Calculated properties

Crystal, Space group, Functional, Remark, Energy relative to the CsCl type structure [meV/atom]
L10 FeNi, P4/mmm, DFT-PBE, doubtful: it includes the strain energy of another functional's geometry, -149.2